Computed values

SnZr3O8 (I-42m) by G0W0 with spin-orbit coupling -> calculated band gap 5.78 eV
ordered Zr0.25Ti0.75N (Cmmm), (201) surface plane by r²SCAN -> work function 2.51 eV
FeTiSbO6 (P42nm) by HSE06 -> formation energy -2.09 eV/atom
GaNb5Sb2 (I4/mcm) by r²SCAN (remark: −2.63 eV and −2.19 eV on other faces) -> adsorption energy of F by r2SCAN -2.286 eV
RhZn8Si7Sb16 (I-4), (105) surface by PBEsol -> surface energy 0.61 J/m2
Rh2Pt3Se10 (C2/m) by r²SCAN+rVV10 -> magnetic moment 0.00 μB/atom
Pd3Te4 (C2/m) by r²SCAN -> density 8.33 g/cm³, energy above competing phases 12 meV/atom, cohesive energy 3.40 eV/atom, states at Fermi level 0.44 per eV per atom
AlZnAsSe (R3m) by derived from HSE06, and from the study of doping limits (r²SCAN+rVV10, against HSE06's band edges) -> span between the two doping limits 1.54 eV
TiNbN2 (P4/mmm), (110) surface by r²SCAN -> adsorption energy of whole NH3 in r2SCAN -0.91 eV
AgCuZnSnTe4 (I-4) by r²SCAN+rVV10 -> density 6.02 g/cm³, energy above competing phases 17 meV/atom, cohesive energy 3.05 eV/atom
Ag6SiO8S (I41/amd) by the study of doping limits (r²SCAN, against HSE06's band edges) -> n-type doping limit below the conduction-band bottom -0.51 eV, p-type doping limit above the valence-band top -0.33 eV
Bi2Ge2S5 (P-3m1) by HSE06+D3 -> calculated band gap 0.83 eV
ordered W0.75Mo0.25Se2 (P-6m2) by optB86b-vdW -> formation energy -0.58 eV/atom
CdPdMg (P63/mmc) by r²SCAN -> density 7.71 g/cm³, energy above competing phases 28 meV/atom, cohesive energy 2.75 eV/atom, states at Fermi level 0.34 per eV per atom
RbSc3Se4 (P63/mmc) by r²SCAN+rVV10 -> volume 23.4 Å³/atom
Ag2CdSiSe2S2 (C2), (101) surface by r²SCAN -> surface energy 0.39 J/m2
Li4OI2 (I4/mmm) by r²SCAN+rVV10 -> density 3.86 g/cm³, energy above competing phases 22 meV/atom, cohesive energy 3.37 eV/atom
In2Sr4N (I41/amd) by r²SCAN -> density 4.69 g/cm³, energy above competing phases -23 meV/atom, cohesive energy 3.04 eV/atom, states at Fermi level 0.42 per eV per atom [expt.: density 4.69 g/cm³ (tetragonal, calculated from X-ray cell)]
Cd4CuSe5 (I-4m2) by r²SCAN+rVV10 -> flatness of the equilibrium shape 1, mean surface energy of the equilibrium shape 0.50 J/m²
SrZnSnSe4 (Ama2) by the study of doping limits (r²SCAN, against HSE06's band edges) -> n-type doping limit below the conduction-band bottom 0.67 eV, p-type doping limit above the valence-band top 0.71 eV, higher doping limit 0.71 eV
Fe4Co5 (I4/mmm) by PBEsol -> largest atomic moment 2.60 μB, magnetisation 2.25 T, size of the spin polarisation at Fermi level 66 %, lead of parallel spins over the best other order 142 meV per magnetic atom
NiSc2Si2 (C2/m) by r²SCAN+rVV10 -> bulk modulus 127 GPa
ordered Sr2Ge0.5Si0.5S4 (Pmc21) by HSE06 -> calculated band gap 3.41 eV
SnZn3Cs2P4 (Ibam) by r²SCAN+rVV10, averaged at 300 K -> mean hole mass 0.64 mₑ